With MACE-MPA-0 (machine-learned potential), we obtain for PdLaMgSi2 (I-4m2) a ΔE_f of -0.77 eV per atom. With PBEsol, we obtain for CdMg3F8 (Immm) a ΔE_f of -3.16 eV per atom.